Task: estimate the r2SCAN+rVV10 result for Tl₂Ag₂TeS (P2₁/m).
Answer: theoretical density 8.50 g/cm^3, decomposition energy ΔE_d (compound minus competing phases) 12 meV atom⁻¹ and energy of cohesion 3.02 eV atom⁻¹

Q: What does r2SCAN give for V2ReRu9 (R3m)?
A: The theoretical density is 12.22 g/cm^3, the energy of cohesion is 6.23 eV atom⁻¹ and the density of states at the Fermi level is 0.98 per eV per atom.